At the r2SCAN meta-GGA level, Zr2TiRu3Sb3 (space group I-4m2) shows an enthalpy of formation of -0.62 eV atom⁻¹.